Calculated properties

Crystal  Symmetry  Method  Result  observed
LiSmCu2P2  P-3m1  DFT-r2SCAN  density 6.24 g/cm³; energy above competing phases -48 meV/atom; states at Fermi level 0.06 per eV per atom  -
NaRh₂Sb  #225  r2SCAN+rVV10  density 9.33 g/cm³; energy above competing phases 108 meV/atom; cohesive energy 4.18 eV/atom; states at Fermi level 0.51 per eV per atom  -
Ca₃MoO₆  #148  DFT-r2SCAN  density 3.76 g/cm³; energy above competing phases -4 meV/atom; cohesive energy 5.83 eV/atom  -
Ag2MgGeTe4  I-4  DFT-r2SCAN  density 5.35 g/cm³; energy above competing phases 4 meV/atom; cohesive energy 2.88 eV/atom  -
Bi₁₅NiV₁₆O₆₄  #119  DFT-r2SCAN  density 6.18 g/cm³; cohesive energy 5.15 eV/atom  -
Pb₃GeTe₄  #123  r2SCAN+rVV10  density 7.72 g/cm³; energy above competing phases 54 meV/atom; cohesive energy 3.25 eV/atom  -
LaCu3  Pnma  DFT-r2SCAN  density 7.80 g/cm³; energy above competing phases 23 meV/atom; cohesive energy 4.05 eV/atom; states at Fermi level 0.45 per eV per atom  -
Cd₂SiTe₄  #82  DFT-r2SCAN  density 5.45 g/cm³; energy above competing phases 13 meV/atom; cohesive energy 2.63 eV/atom  -
USbAs  P4/nmm  r2SCAN+rVV10  density 9.84 g/cm³; energy above competing phases 2 meV/atom; cohesive energy 4.71 eV/atom; states at Fermi level 0.31 per eV per atom  density = 9.9 g/cm³ (Cu2Sb type, X-ray density, X-ray diffraction)
zirconium tritelluride  #11  optB86b-vdW  density 6.78 g/cm³; energy above competing phases -28 meV/atom; states at Fermi level 0.32 per eV per atom  density = 6970 kg/m³
HfZnGe₂  #129  DFT-r2SCAN  density 9.56 g/cm³; energy above competing phases 6 meV/atom; cohesive energy 4.25 eV/atom; states at Fermi level 0.15 per eV per atom  -
Tl2TeS3  Pnma  r2SCAN+rVV10  density 6.43 g/cm³; energy above competing phases -35 meV/atom; cohesive energy 3.00 eV/atom  -
In4GeSb2Te  I-42m  r2SCAN+rVV10  density 5.59 g/cm³; energy above competing phases 6 meV/atom; cohesive energy 3.03 eV/atom  -
ordered Mg₀.₂₅Hg₀.₇₅Se  #215  r2SCAN+rVV10  density 6.93 g/cm³; energy above competing phases 35 meV/atom; cohesive energy 2.36 eV/atom  -
MgAl₂Te₄  #166  rev-vdW-DF2  density 4.47 g/cm³; energy above competing phases 33 meV/atom  -
Mg3GaN  Pm-3m  DFT-r2SCAN  density 3.38 g/cm³; energy above competing phases 91 meV/atom; cohesive energy 3.01 eV/atom; states at Fermi level 0.27 per eV per atom  -